Simulation summary

Calculations on alpha-Ti (P63/mmc) (-3.6% biaxial strain in the (0001) plane, other dimensions held) with DFT-r2SCAN (remark: doubtful) yield a λ_ep of 0.499. As measured, unstrained Ti (hcp, P63/mmc) has an electron–phonon coupling constant of 0.38.